Q: What does PBEsol on HSE06 bands+SOC give for TiSiC2 (R3m)?
A: The hole mobility at 300 K (mean over directions) is 46.46 cm²/(V s), the hole mobility at 300 K (in the basal plane) is 30.75 cm²/(V s), the hole mobility at 300 K (along c) is 77.88 cm²/(V s), the hole mobility at 300 K (along the stress) is 30.75 cm²/(V s) and the hole mobility at 300 K (across the stress, on average) is 54.31 cm²/(V s).

Task: estimate the PBEsol on HSE06 bands+SOC result for B2AsSb (P-4m2) (+1.2% (001) biaxial strain).
Answer: hole mobility at 300 K (mean over directions) 1866 cm²/(V s), hole mobility at 300 K (in the strained plane, on average) 1834 cm²/(V s) and hole mobility at 300 K (normal to the strained plane) 1930 cm²/(V s)

Q: What does PBEsol on HSE06 bands+SOC give for wurtzite InN (P63mc) (-0.5% [0001] uniaxial strain)?
A: The hole mobility at 300 K (mean over directions) is 50.06 cm²/(V s), the hole mobility at 300 K (along the stress) is 44.87 cm²/(V s) and the hole mobility at 300 K (across the stress, on average) is 52.65 cm²/(V s).
When unstrained InN (wurtzite, P63mc) is measured, the hole mobility is 30 cm²/(V s) (300 K).

Task: estimate the PBEsol on HSE06 bands+SOC result for SrAlSiH (P3m1) (-0.75% (0001) biaxial strain).
Answer: hole mobility at 300 K (mean over directions) 206.1 cm²/(V s), hole mobility at 300 K (in the strained plane, on average) 229.8 cm²/(V s) and hole mobility at 300 K (normal to the strained plane) 158.6 cm²/(V s)